DFT results

According to HSEsol, a (001)-cut slab of ZrMnGe (~14 Å thick, indexed on the ordered crystal's axes, outermost Zr replaced by Ta) has a density of states within about 0.2 eV of the Fermi energy of 0.349 states/eV per atom, a degree of spin polarisation around E_F of -0.43 % and a maximum atom-resolved spin moment of 2.932 μB.
According to PET-MAD-S 1.6+D3(BJ) (machine-learned potential), NaH2I in P2_1/m (remark: doubtful) has a Voigt–Reuss–Hill shear modulus of 6.30 GPa, a Young's modulus E in the Hill approximation of 15.69 GPa and a Poisson's ratio (Hill) of 0.245.
At the r2SCAN+D3(BJ) level, Sc4AgCu (110) in P4/mmm (d_slab = 6.9 Å) shows a magnetic moment per atom of 0.20 μB per atom.
At the PET-OMat-S (machine-learned potential) level, Zr6IrBiSb in P-6 shows a formation enthalpy of -0.57 eV atom⁻¹.
At the HSE06 level, a Zn-for-Ga substitution (ZnGa) in TlGaF6 in R-3 (on 1 of 4 sublattice sites) shows a total spin moment m_s of the cell of 1 μB.
According to WC, the (001) surface of ScGe in Pnma (5.4 Å film) (remark: doubtful: it includes the strain energy of another functional's geometry) has a surface energy of 1.77 J/m^2.
According to PBEsol, NbMnFeAl (110) in F-43m (d_slab = 6.2 Å) has an E_vac − E_F of 4.73 eV.
At the r2SCAN+rVV10 level, Sc3Rh2 in P-3m1 shows a density of states within about 0.2 eV of the Fermi energy of 0.704 states/eV per atom.
At the r2SCAN level, the (001) surface of CrBr2 in P42/mnm (3.7 Å film) shows a magnetic moment per atom of 1.33 μB per atom.
According to HSE03, KCaAs (100) in P4/nmm (d_slab = 5.1 Å) has a theoretical energy band gap of 1.02 eV.
According to r2SCAN, a W-for-Nb substitution (WNb) (site 2 of 2) in Zr3TaNb2N6 in P3m1 (on 1 of 8 sublattice sites) has an a-axis lattice constant of 3.058 angstrom, a unit cell dimension c of 16.71 angstrom, an average distance from the dopant site to its 6 nearest neighbors of 2.201 angstrom and a volume change per atom of -0.246 %.
According to HSE06, Cs3AgF4 (100) in Immm (d_slab = 8.1 Å) has a theoretical energy band gap of 3.50 eV.
At the r2SCAN+SOC level, a La-for-Ba substitution (LaBa) in Ba2Au in I4/mmm (on 1 of 18 sublattice sites) (remark: doubtful: it includes the strain energy of another functional's geometry) shows a substitutional energy of 0.19 eV.
According to HSE12s, a neutral vanadium vacancy defect (Va(V)) in V2MoCr in Fm-3m (32 atoms/cell) has a density of states within about 0.4 eV of the Fermi energy of 0.702 states/eV per atom.
At the r2SCAN level, Ga substituting for Al (site 3 of 4) in Ru4Cu3Al7 in P4/mmm (7.14% Ga) shows a density of states within about 0.4 eV of the Fermi energy of 0.300 states/eV per atom.
At the HSE06 level, Sr4Sb2O in I4mm shows a theoretical energy band gap of 1.59 eV.
According to MS-PBEl, WNi3Zn2 (101) in P4/mmm (d_slab = 12.9 Å) has an E_vac − E_F of 4.35 eV.
According to r2SCAN+D3(BJ), a vanadium-for-Hf substitution in HfZr2SnSe8 in P-3m1 (on 1 of 4 sublattice sites) (remark: doubtful) has a total spin moment m_s of the cell of 1.031 μB.
At the MS0 level, GaBNP (11-20) in P3m1 (d_slab = 7.9 Å) shows an E_vac − E_CBM of 3.77 eV.
At the BEEF-vdW level, ZrTaTiWC4 in Cm shows a cell volume per atom of 11.2 Å³ per atom.
According to r2SCAN, Hf4Se (100) in I-42d (d_slab = 12.4 Å) has an avg. NN distance r_NN of 2.717 angstrom, a slab thickness between the outermost nuclei of 11.09 angstrom and a shortest nearest-neighbor distance of 2.656 angstrom.
At the r2SCAN+SOC level, an Au-for-Pd substitution (AuPd) (site 2 of 2) in BaPd3Ge in Imma (on 1 of 18 sublattice sites) shows a density of states within about 0.4 eV of the Fermi energy of 0.403 states/eV per atom.
At the HSE06 level, a Ni-for-Nb substitution (NiNb) in A15 Nb3Ge (on 1 of 24 sublattice sites) shows a density of states within about 0.4 eV of the Fermi energy of 0.691 states/eV per atom.
According to BEEF-vdW, a neutral Ti vacancy (next to 4 Rh and 10 Ti) in Ti2Rh in Cmcm (36-atom cell, Ti-rich) (remark: doubtful: it includes the strain energy of another functional's geometry) has a defect formation energy of 2.07 eV.
According to r2SCAN, Hf2S3 in R-3 has a formation enthalpy of -1.75 eV atom⁻¹.
According to TASK, the (110) surface of TiTa2 in I4/mmm (11.6 Å film) has an E_vac − E_F of 4.44 eV.
At the HSEsol level, In substituting for Tl (site 2 of 2) in NaTl3Cu4Te2O12 in C2/m (1 in 6) (remark: not the ground state) shows a theoretical widest band gap in the vicinity of the Fermi level of 1.584 eV, a theoretical E_LUMO − E_HOMO of 1.584 eV, a total spin moment m_s of the cell of 8 μB and a maximum atom-resolved spin moment of 0.733 μB.
At the HSE06 level, a (10-10) film of YbZnPb (about 8 Å thick, with Cd for the outermost Zn) shows a theoretical energy band gap of 0.00 eV.
At the PBEsol level, RuRhPtAl3 in Amm2 shows a density of states within about 0.2 eV of the Fermi energy of 0.220 states/eV per atom, a Voigt–Reuss–Hill shear modulus of 112.8 GPa, a Young's modulus E in the Hill approximation of 288.1 GPa, a Poisson's ratio (Hill) of 0.277, a longitudinal sound velocity v_l (polycrystalline) of 6.077 km/s and an aggregate shear-wave velocity V_S of 3.375 km/s.
According to HISS, VRh2Ga (100) in I4/mmm (d_slab = 3.9 Å) has a theoretical energy band gap of 0.00 eV.
At the optB88-vdW level, In substituting for Nb in NbPd2 in Immm (1 in 9) (remark: doubtful: it includes the strain energy of another functional's geometry) shows a substitutional energy of 0.71 eV.
At the PBEsol level, a neutral interstitial C atom (C(i)) in NdFe4P12 in Im-3 (relative to the pure elements, supercell of 34 atoms) shows a defect formation energy of 2.61 eV.